Compound, Space group, Theory, Theoretical E_g (direct) [eV]
TeSbI, P3m1, DD-RSH-CAM, 1.245